Calculated properties

one-shot HSE06 on r2SCAN+rVV10 orbitals and geometries run on slab model of the orthorhombic Pca21 Hf0.5Zr0.5O2 (011) surface (free-standing, 8 cation layers), polar axis c, Hf and Zr in alternate planes, with 1 × (O²⁻ added on the positive face and O²⁻ taken off on the negative face) per 37 Å² cell (remark: not checked against measurements; includes the effect of the field from its faces' net charge; it may have no barrier to the lower form; rough, as the bare film leaves this phase; only metastable) finished: E(film with charges on its faces) − E(bare film), per charge pair = 2.019 eV
one-shot HSE06 on r2SCAN+rVV10 orbitals and geometries run on unsupported 8-cation-layer ZrO2 (100) slab cleaved from the tetragonal P42/nmc phase, indexed on a 3.6 × 3.6 × 5.2 Å cell, with 3 HF taken up on each face per 37 Å² cell (remark: not checked against measurements; it may have no barrier to the lower form; rough, as the bare film leaves this phase; only metastable) finished: average adsorption energy E_ads per HF molecule, referenced to the clean slab (negative if favourable) = -1.529 eV
PBEsol on r2SCAN+rVV10 geometries run on slab model of the orthorhombic Pca21 HfO2 (001) surface (free-standing, 6 cation layers), polar axis c, 1×2 cell, with 2 × (OH⁻ added on the positive face and H⁺ added on the negative face) per 52 Å² cell (remark: not checked against measurements; rough, as the bare film leaves this phase) finished: reaction energy relative to the bare film per pair of charges added to the surfaces, with uptake of H2O (negative if favorable) = -1.004 eV